1. (110) superlattice composed of the perovskites SrTiO3 and SrHfO3, 3/1 stacking of cation planes, stress-free, space group P21, pseudocubic axes a ≤ b, single domain, 0 K, fixed strain: r2SCAN+rVV10 with PBEsol's Born charges and ε∞ (remark: this method missed its lab check; the cell is polar, so this may be a frozen ferroelectric's response; omits the quantum motion that keeps real SrTiO3 non-polar) mean static relative permittivity 78.1, zero-frequency relative permittivity along the layer normal 78.1, static dielectric constant along a 102, zero-frequency dielectric constant for E ∥ b 91.9, c-axis static κ 40.2
2. hydroxylated α-cristobalite SiO2(101) with 4.9 single silanols per nm², reaction O-Ni(C5H5)* + H2O + H2O → O-Ni(OH)* + CpH + H2O (co-reactant's ligand exchange; following O-H* + NiCp2 → O-Ni(C5H5)* + CpH; the grafted Ni is bonded to one O of the surface), cell cross-section 1.63 nm² parallel to the surface: r2SCAN+rVV10 (remark: this method missed its lab check on barriers; a higher saddle may lie on the way; a spin crossing wasn't calculated; the path was followed in a higher electronic state) activation energy from the adsorbed state 1.79 eV, ΔE_TS with reactants at infinite separation as reference 0.02 eV, E_b,rev referenced to the adsorbed products 0.69 eV, max(E_j − E_i) over all states i and later states j of the reaction path, including the desorbed state 2.56 eV
3. NbC in Fm-3m, in tension along [111], other stresses relaxed: r²SCAN (remark: past the first instability in r2SCAN) volume change at 12.5% tensile strain 6.8 %, volume change at 15% tensile strain 8.4 %, volume change at 17.5% tensile strain 9.8 %, volume change at 20% tensile strain 11.2 %, volume change at 22.5% tensile strain 12.5 %, volume change at 25% tensile strain 13.6 %
4. Nb2N in P-31m, trigonal, Mg_Nb center, rich limits from the elemental reference phases or the onset of spontaneous vacancy formation, neglecting secondary compound phases: RPBE on r2SCAN geometries (remark: not checked against measurements) solution energy of Mg under Nb-rich conditions, relative to bulk Mg 1.14 eV, solution energy of Mg under N-rich conditions, relative to bulk Mg -0.08 eV
5. Cu2Al3 in P-3m1, C at a vacancy of Cu near Cu on Al's site, replacing one 2d Al atom: r²SCAN (remark: not checked against measurements; a lower pair with a displaced host atom isn't counted; may depend on the cell's size) relative formation energy of C (most stable site = 0) under extreme Cu-rich conditions, at which a native defect forms at no energy cost 0.00 eV, relative formation energy of C (most stable site = 0) under extreme Al-rich conditions, at which a native defect forms at no energy cost 0.79 eV, formation energy relative to the most stable C site, at the midpoint of the chemical potential range 0.39 eV
6. BN, B knock-on, hexagonal BN structure, atom with 3 N neighbours, 192 atoms at 0 K, lattice from r2SCAN+rVV10, recoil direction [-0.54 -0.46 1 0.4] (43° from a bond), passing 0.8 Å from the B atom 5.0 Å along the path, one run with a 32.6 eV recoil: r2SCAN molecular dynamics distance between the recoiling atom and its original site 258.31 fs into the recoil 4.61 Å, distance between the recoiling atom and its original site 384.69 fs into the recoil 4.13 Å
7. layered hexagonal (held flat) AlN with Y on 8.33% of the cation sites, clamped to the wurtzite phase's (0001) plane at +2% biaxial strain, one quasi-random Al44Y4N48 cell: LDA (remark: not checked against measurements) energy relative to the wurtzite film 234.8 meV per formula unit
8. AlP (F-43m) with Te on 6.25% of the P sites (1.5×10²¹ cm⁻³), periodic array of neutral dopants, at the undoped r2SCAN lattice, no spin-orbit coupling: LAK on r2SCAN geometries (remark: not checked against measurements) zone-folding-corrected Fermi velocity ratio v_F(doped)/v_F(undoped band) 1.05, unfolded spectral weight at the Fermi wave vector k_F 89 %, Te-projected weight of the band at E_F 4.9 %, Fermi-surface band character from the original atom on the dopant site, before substitution 2.6 %
9. zircon-type HfSiO4, F_O-B_Si pair, most stable geometry for each charge state: DD-r2SCAN (remark: the supercell may bias an open shell's anisotropy; not checked against measurements) formation energy shift per percent of tensile biaxial (001) strain, q = +1, at E_F = E_V 21 meV/%, strain derivative of the defect formation energy for uniaxial stress along [100] (tensile strain positive), charge state +1, E_F at the VBM, minimum over defect orientations -43 meV/%, strain coefficient of the formation energy (tension positive) for uniaxial loading along [100] with free lateral relaxation, most positive over orientations, charge +1, Fermi level at E_V 62 meV/%
10. a free-standing (0001) film of 6 cation layers cut from wurtzite (P63mc) GaN, 2×2 cell, with 1 × (OH⁻ added on the positive face and H⁺ added on the negative face) per 35 Å² cell: r2SCAN+rVV10 (remark: not checked against measurements; without spin, though a triplet is lower in r2SCAN+rVV10; it may have no barrier to the lower form; only metastable) cation interlayer relaxation Δd_1,2 vs. bulk (counted from the P+ surface) 0.3 %, cation interlayer relaxation Δd_2,3 vs. bulk (counted from the P+ surface) -0.3 %, cation interlayer relaxation Δd_3,4 vs. bulk (counted from the P+ surface) -0.5 %, cation interlayer relaxation Δd_4,5 vs. bulk (counted from the P+ surface) -0.3 %, cation interlayer relaxation Δd_5,6 vs. bulk (counted from the P+ surface) 0.2 %
11. HfN(100) surface carrying 9.8 adsorbed fluorine atoms per nm², with no adsorbates beforehand, removal of one surface atom as HfF(g), simulation cell with a 0.81 nm² cross-section parallel to the surface: RPBE//r2SCAN+rVV10 (remark: not checked against measurements; a rebuilt layer, which a real surface needn't reach; an upper bound; r2SCAN+rVV10's magnetism here may be an artefact) energy cost of removal at the easiest site found, with any ligands abstracted from the surface 6.28 eV
12. (N, F) co-doped SrZrO3 perovskite (1 N and 1 F on O sites per 8 f.u.), stress-free P1 cell, most stable ordering found, pseudocubic frame with a ≤ b ≤ c: LDA (remark: not checked against measurements; the cell is polar, so this may be a frozen ferroelectric's response; includes local shifts around the defects) ionic polarisation using formal charges 1.7 μC cm⁻²
13. GaP, Ti_Ga center, charge 0, spin 1/2, about D2 symmetry, nucleus: P with 4 Ga at 2.36 Å, 5.95 Å from the atom with the most spin, mean of 4 alike: DD-PBE0 on HSE06 geometries atomic spin population (Voronoi partitioning) 0.001 electrons
14. extra hydrogen atom in an interstitial position near the boundary between HfO2 (amorphous) and WS2 (monolayer), 0.4 Å into monolayer WS2 from interface 1, bonded to 1 O in charge state +1 and to 1 Hf in charge state -1: TASK (remark: one site in one model; its depth differs with its charge; the same calculation in HSE06 missed its lab check) disproportionation energy U_eff for 2 D^q → D^(q+1) + D^(q−1), q = 0 -3.27 eV
15. MgZnSe2 in P-4m2, tetragonal, O_Se center, ordered structure, atoms exchanged with the bulk elements: r2SCAN+rVV10 with HSE06 band edges (remark: not checked against measurements) defect formation energy at mid-gap -1.21 eV, thermodynamically stable charge state at E_F = E_VBM + E_g/2 0.00 e
16. amorphous In-Ga-Zn-O (In:Ga:Zn = 10:1:1), In atom (bonded to 6 O; 2.74 Å from the defect) at interstitial H (charge +1; as a hydroxyl; nearest metals In at 2.7 Å, In at 2.7 Å, In at 2.7 Å, In at 3.2 Å and In at 3.2 Å): LAK on r2SCAN geometries (remark: such values missed their lab check, which had only other elements; a learned potential made the glass; the structure isn't a minimum in HSE06) ¹¹⁵In quadrupolar coupling constant C_Q 305 MHz
17. the gas-phase oxidative addition IrCp(CO) + HBr → IrHCpBr(CO): CCSD(T)//ωB97X-D3(BJ) (remark: the same calculation in ωB97M-V missed its lab check on transition metals' reaction enthalpies; strong spin-orbit coupling is left out) enthalpy of reaction at 298 K -273.6 kJ mol⁻¹
18. amorphous In-Ga-Zn-O (In:Ga:Zn = 1:1:4), Zn atom (bonded to 4 O; 3.38 Å from the defect) at an O vacancy holding one H (charge -1; as H on metal; the missing O was bonded to 1 Ga and 2 Zn; nearest metals Zn at 1.4 Å, Ga at 1.8 Å, Zn at 2.0 Å, Zn at 3.4 Å and In at 3.6 Å): r²SCAN (remark: such values missed their lab check; a learned potential made the glass; it may ionize in a larger cell; metals trap two of the electrons, and in HSE06 such forms are almost never as stable as charge +1; the sign means little, as η is near 1) zinc-67 quadrupolar coupling C_Q -14.4 MHz, η (EFG) 0.90
19. beta-Ga2O3, Hf_Ga-Fe_Ga pair, most stable geometry for each charge state: HSE (remark: the supercell may bias an open shell's anisotropy; not checked against measurements) lowest of the three principal elastic dipole components, charge +1, Fermi level pinned to the VBM (positive = lattice dilation) 9.8 eV, elastic dipole tensor, middle principal component, q = +1, E_F at VBM, positive if the defect expands the lattice 11.5 eV, largest principal value of the elastic dipole tensor in charge state +1 with the Fermi level at the VBM (positive for lattice expansion) 12.1 eV
20. Al(CH3)2F(ads) on NiAl(100) with Al termination: detailed balance with unit sticking on rev-vdW-DF2 (remark: this method missed its lab check on binding energies; some starts fell apart, so it may be short-lived) lg(k_des/s⁻¹) at T = 200 °C -1.5, lg(k_des/s⁻¹) at T = 300 °C 1.7, lg(k_des/s⁻¹) at T = 400 °C 3.9
21. OH-terminated amorphous InGaZnO4 (restructured, HCl uptake of 5.2 molecules nm⁻²), simulation cell with a 1.16 nm² cross-section parallel to the surface: r2SCAN+rVV10 (remark: a rebuilt layer, which a real surface needn't reach; from a provisional projection; one patch of a glass that a learned potential made) back-bond strength as mean ICOHP before modification, Zn–O bonds that stay intact at surface Zn bonding to 1 added Cl -1.66 eV, average Zn-O back-bond ICOHP after surface modification (unbroken bonds, surface Zn with 1 added Cl) -1.63 eV
22. amorphous InGaZnO4 capped with amorphous SiO2, O atom (bonded to 1 Si at 1.69 Å, 1 Ga at 1.87 Å and 1 In at 2.33 Å; 3.0 Å from the defect's centre; 0.1 Å into the amorphous InGaZnO4 from the interface) at an O vacancy with added S (charge 0; 1.5 Å into the amorphous InGaZnO4 from the interface) in a stack: HSE06 ΔSCF (remark: atoms' shifts narrowly missed their lab check; one small model of the interface) O 1s binding energy shift with respect to the same atom without the defect -0.25 eV
23. cleavage of the Ge-H bond of GeH2(SiH3)-H (a cluster model of SiGe) by OH⁻ with N(CH3)4⁺ in aqueous solution, 3 additional explicit water molecules, 1 M preassociated etchant, direct pathway without adduct formation: ωB97M-V/SMD//B3LYP-D4 (remark: this method missed its lab check) Gibbs energy change ΔG for forming the prereaction complex from the separated reactants at 25 °C 23.7 kJ mol⁻¹, G(intermediate) − G(separated reactants) at 25 °C (bond broken, new group on the center) 108.1 kJ mol⁻¹, free energy of the product complex with respect to the isolated reactants at 25 °C 15.4 kJ mol⁻¹
24. the intermediate in the aqueous cleavage of the Ti-O bond of Ti(OH)F2-OTi(OH)3 (a cluster model of TiO2) by HF, 3 further explicit waters, etchant at 1 mol/L, a path on which the metal first binds the new group; at this point: with the bond whole and a new group other than water on the metal: ωB97M-V/SMD//B3LYP-D4 Wiberg bond order (WBO) of the titanium–oxygen bond to the leaving group 1.3, IAO charge on the central Ti atom 1.55 e, leaving O atom charge (IAO) -0.70 e